We ran r2SCAN on TaV5 (space group P63/mmc, No. 194) and found that its colour parameter L* is 85, its CIELAB a* (+ red, − green) is -3, its b* value is 5 and its metric chroma C*ab is 6. When Co5Mn3O16 (space group Cm, No. 8) is calculated with r2SCAN+U, the number of 3d electrons per cobalt atom in filled states is 6.9, the occupied Co 3d band centre relative to the VBM is -3.45 eV, the number of 3d electrons per manganese atom in filled states is 4.8, the occupied Mn 3d band centre relative to the VBM is -3.86 eV, the number of 2p electrons per oxygen atom in filled states is 4.8 and the occupied O 2p band centre relative to the VBM is -3.14 eV.